tetragonal Yb<sub>2</sub>NbAsO<sub>8</sub> (space group I-4m2, tetragonal) by PBEsol -> low-frequency dielectric constant 11.7